Computed values

compound	space group	method	elastic constant (C46) [GPa]
C13H14Br2Ti	C2/c, no. 15	r2SCAN+rVV10	-1.3